Simulation summary

compound, case, functional, remark, result
F/AlN(0001) at θ = 0.75 F per surface Al, "intact adsorbed SiH4, coverage 1.00 × 10¹⁴ cm⁻²", r2SCAN on r2SCAN+rVV10 geometries, the slab has an unscreened polarization field; a bond of the surface opens, change in the vacuum energy level from the adsorbate-free to the adsorbate-covered surface 0.31 eV
monoclinic zirconia, "pair made of a substitutional N impurity at the O site and a substitutional Ta impurity at the Zr site, lowest-energy structure taken separately for each charge", DD-r2SCAN, the pair may not be bound; the supercell may bias an open shell's anisotropy; not checked against measurements, "dE_f/dε_∥ ((001) biaxial strain, tension positive, charge state +3, EF = E_VBM) 80 meV/%; formation energy change per unit tensile strain under [100] uniaxial stress, q = +3, EF at the valence band maximum 59 meV/%"